{"compound": "m-HfO₂", "system": "Zr_{Hf}–Cuᵢ pair, lowest-energy configuration for each charge state", "method": "DFT (r2SCAN)", "remark": "not checked against measurements", "defect relaxation volume in charge state +1 at EF = E_VBM [Å³]": 6.6, "relaxation volume (charge state +1, electron reservoir at the CBM) [Å³]": 7.4, "strain derivative of the defect formation energy, dE_f/dε, for biaxial tension in the (001) plane, q = +1, EF at the VBM [meV/%]": -118, "dE_f/dε (uniaxial stress ∥ [100], tensile ε > 0, q = +1, EF = E_VBM) [meV/%]": -9}
{"compound": "alpha-quartz GeO₂", "space_group": "P3₁21", "system": "Al_{Ge}–P_{Ge} pair, lowest-energy configuration for each charge state", "method": "DFT (r2SCAN)", "remark": "not checked against measurements", "defect relaxation volume in charge state +1 at EF = E_VBM [Å³]": -6.1, "relaxation volume (charge state +1, electron reservoir at the CBM) [Å³]": 0.6}
{"compound": "low quartz (SiO₂)", "system": "Mg_{Si}–N_{O} pair, lowest-energy configuration for each charge state", "method": "DD-r2SCAN", "remark": "depends on the cell's size; not checked against measurements", "defect relaxation volume in charge state +1 at EF = E_VBM [Å³]": -13.1, "relaxation volume (charge state +1, electron reservoir at the CBM) [Å³]": 7.6}
{"compound": "ordered Hf₀.₅Zr₀.₅O₂", "space_group": "Pc", "system": "C_{O}–Sc_{Hf} pair, ordered alloy, lowest-energy configuration for each charge state", "method": "DFT (r2SCAN)", "remark": "the spin is unsure; not checked against measurements", "defect relaxation volume in charge state +1 at EF = E_VBM [Å³]": 3.6, "relaxation volume (charge state +1, electron reservoir at the CBM) [Å³]": 5.7, "strain derivative of the defect formation energy, dE_f/dε, for biaxial tension in the (001) plane, q = +1, EF at the VBM [meV/%]": -57, "dE_f/dε (uniaxial stress ∥ [100], tensile ε > 0, q = +1, EF = E_VBM) [meV/%]": 21}
{"compound": "zinc-blende AlAs", "space_group": "F-43m", "system": "Hf on Al's site next to a vacancy of Al, in the lowest form on its migration path", "method": "DFT (PBEsol)", "remark": "not checked against measurements", "defect relaxation volume in charge state -2 at EF = E_VBM [Å³]": -13.9, "relaxation volume (charge state -2, electron reservoir at the CBM) [Å³]": -6.4}
{"compound": "CuAu-I ordered In₀.₅Ga₀.₅As", "system": "Sn_{In}–V_{In} pair, ordered alloy, lowest-energy configuration for each charge state", "method": "hybrid DFT (HSE06)", "remark": "not checked against measurements", "defect relaxation volume in charge state -2 at EF = E_VBM [Å³]": -26.1, "relaxation volume (charge state -2, electron reservoir at the CBM) [Å³]": -59.4, "strain derivative of the defect formation energy, dE_f/dε, for biaxial tension in the (001) plane, q = -2, EF at the VBM [meV/%]": 193, "formation energy change per unit tensile strain under uniaxial stress along [100] (tetragonal axes), lowest value over orientations, q = -2, EF at the valence band maximum [meV/%]": 93, "max. dE_f/dε over orientations (uniaxial stress ∥ [100], tetragonal cell, tensile ε > 0, q = -2, EF = E_VBM) [meV/%]": 96}
{"compound": "alpha-Al2O3", "space_group": "R-3c", "system": "N on O's site next to Zr on Al's site, in its lowest form at each charge", "method": "DFT (r2SCAN)", "remark": "not checked against measurements", "defect relaxation volume in charge state +1 at EF = E_VBM [Å³]": 12.6, "relaxation volume (charge state +1, electron reservoir at the CBM) [Å³]": 20.6}
{"compound": "beta-Ga₂O₃", "system": "Be_{Ga}–Ti_{Ga} pair, lowest-energy configuration for each charge state", "method": "DD-r2SCAN", "remark": "not checked against measurements", "defect relaxation volume in charge state -1 at EF = E_VBM [Å³]": -3.3, "relaxation volume (charge state -1, electron reservoir at the CBM) [Å³]": -10.5}
{"compound": "BN", "space_group": "F-43m", "system": "point defect Auᵢ, at the lowest point of the migration energy curve", "method": "DFT (r2SCAN)", "remark": "not checked against measurements", "defect relaxation volume in charge state -1 at EF = E_VBM [Å³]": 27.3, "relaxation volume (charge state -1, electron reservoir at the CBM) [Å³]": 26.7}
{"compound": "4H-SiC", "system": "pair made of fluorine on the carbon site and vanadium on the silicon site, lowest-energy configuration for each charge state", "method": "hybrid DFT (HSE06)", "remark": "not checked against measurements", "relaxation volume of the defect with charge 0 [Å³]": 9.2, "strain derivative of the formation energy in charge state 0 under tensile biaxial strain in the (001) plane [meV/%]": -66, "minimum ∂E_form/∂ε over orientations, uniaxial tension along [100] with lateral relaxation, charge state 0 [meV/%]": -70, "rate of change of the formation energy with uniaxial-stress tensile strain along [100], q = 0, highest value over orientations [meV/%]": 63}
{"compound": "Ta2C", "space_group": "P-3m1", "system": "B migration by the interstitial mechanism, at the highest saddle for diffusion within the (001) plane, B next to 2 Ta", "method": "DFT (r2SCAN)", "remark": "rough, from a coarse k-mesh", "relaxation volume [Å³]": 10.7}
{"compound": "cubic BAs", "space_group": "F-43m", "system": "interstitial Hf, in the lowest form on its migration path", "method": "DFT (r2SCAN)", "remark": "not checked against measurements", "relaxation volume of the defect with charge 0 [Å³]": 27.8}
{"compound": "zinc-blende GaSb", "space_group": "F-43m", "system": "point defect Ti_{Ga}, lowest-energy configuration for each charge state", "method": "DD-r2SCAN", "remark": "not checked against measurements", "relaxation volume of the defect with charge 0 [Å³]": 8.1, "lower bound over defect orientations of the formation energy change per unit tensile biaxial strain in the (001) plane, defect charge 0 [meV/%]": -42, "largest (most positive or least negative) strain derivative of the formation energy among defect orientations, (001) biaxial tension, q = 0 [meV/%]": -13, "minimum ∂E_form/∂ε over orientations, uniaxial tension along [110] with lateral relaxation, charge state 0 [meV/%]": -20, "rate of change of the formation energy with uniaxial-stress tensile strain along [110], q = 0, highest value over orientations [meV/%]": -6}
{"compound": "zinc-blende GaAs", "system": "point defect Taᵢ, lowest-energy configuration for each charge state", "method": "hybrid DFT (HSE06)", "defect relaxation volume in charge state +2 at EF = E_VBM [Å³]": 16.6, "relaxation volume (charge state +2, electron reservoir at the CBM) [Å³]": 54.1, "strain derivative of the defect formation energy, dE_f/dε, for biaxial tension in the (001) plane, q = +2, EF at the VBM [meV/%]": -86, "dE_f/dε (uniaxial stress ∥ [110], tensile ε > 0, q = +2, EF = E_VBM) [meV/%]": -42}
{"compound": "Ta2N", "space_group": "P-31m", "system": "interstitial Cl, another low site, Cl next to 6 Ta and 1 N, host N displaced off the lattice sites, 2.06 Å from the nearest ideal Ta site", "method": "DFT (r2SCAN)", "remark": "rough, from a coarse k-mesh", "relaxation volume [Å³]": 13.8}
{"compound": "rutile SnO2", "space_group": "P42/mnm", "system": "Hg on Sn's site, in its lowest form at each charge", "method": "DD-r2SCAN", "remark": "not checked against measurements", "defect relaxation volume in charge state -1 at EF = E_VBM [Å³]": 7.3, "relaxation volume (charge state -1, electron reservoir at the CBM) [Å³]": -1.3}
{"compound": "zinc-blende GaP", "system": "Mg_{Ga}–Te_{P} pair, lowest-energy configuration for each charge state", "method": "hybrid DFT (HSE06)", "remark": "not checked against measurements", "relaxation volume of the defect with charge 0 [Å³]": 21.1, "strain derivative of the formation energy in charge state 0 under tensile biaxial strain in the (001) plane [meV/%]": -132, "minimum ∂E_form/∂ε over orientations, uniaxial tension along [110] with lateral relaxation, charge state 0 [meV/%]": -74, "rate of change of the formation energy with uniaxial-stress tensile strain along [110], q = 0, highest value over orientations [meV/%]": -55}
{"compound": "diamond (C)", "system": "Al_{C}–N_{C} pair, lowest-energy configuration for each charge state", "method": "DD-r2SCAN", "defect relaxation volume in charge state +1 at EF = E_VBM [Å³]": 9.3, "relaxation volume (charge state +1, electron reservoir at the CBM) [Å³]": 10.2, "lower bound over defect orientations of the formation energy change per unit tensile biaxial strain in the (001) plane, charge +1, Fermi level at VBM [meV/%]": -524, "(dE_f/dε_∥)_max over orientations, (001) biaxial strain, tension positive, q = +1, EF = E_VBM [meV/%]": -471, "lowest slope of formation energy vs. tensile strain among defect orientations, uniaxial stress along [110], charge +1, Fermi level at the valence band maximum [meV/%]": -282, "upper limit over orientations of the formation energy vs. tensile strain slope, uniaxial stress along [110], charge +1, Fermi energy at the valence band edge [meV/%]": -212}
{"compound": "β-Si₃N₄", "system": "Hf_{Si}–Si_{N} pair, lowest-energy configuration for each charge state", "method": "DFT (r2SCAN)", "remark": "not checked against measurements", "relaxation volume of the defect with charge 0 [Å³]": 14.4}
{"compound": "zinc-blende InP", "system": "point defect Cᵢ, at the lowest point of the migration energy curve", "method": "hybrid DFT (HSE06)", "remark": "a rival form or path lies close; the same calculation in r2SCAN missed its lab check", "defect relaxation volume in charge state +2 at EF = E_VBM [Å³]": 23.9, "relaxation volume (charge state +2, electron reservoir at the CBM) [Å³]": 52.2}
{"compound": "fcc Ni", "system": "Mg_{Ni}–V_{Ni} pair, at the lowest point of the migration energy curve", "method": "RPBE", "remark": "this method missed its lab check", "relaxation volume [Å³]": 1.3}
{"compound": "wurtzite BeO", "system": "point defect Brᵢ, at the lowest point of the migration energy curve", "method": "DFT (r2SCAN)", "remark": "a rival form or path lies close; not checked against measurements", "defect relaxation volume in charge state +1 at EF = E_VBM [Å³]": 26.6, "relaxation volume (charge state +1, electron reservoir at the CBM) [Å³]": 34.5}
{"compound": "monoclinic ZrO2", "space_group": "P21/c", "system": "La on Zr's site next to a vacancy of O, in its lowest form at each charge", "method": "hybrid DFT (HSE06)", "remark": "not checked against measurements", "relaxation volume of the defect with charge 0 [Å³]": 7.8}
{"compound": "zinc-blende ZnS", "space_group": "F-43m", "system": "point defect Beᵢ, at the lowest point of the migration energy curve", "method": "DFT (PBEsol)", "remark": "not checked against measurements", "defect relaxation volume in charge state +2 at EF = E_VBM [Å³]": 17.2, "relaxation volume (charge state +2, electron reservoir at the CBM) [Å³]": 34.6}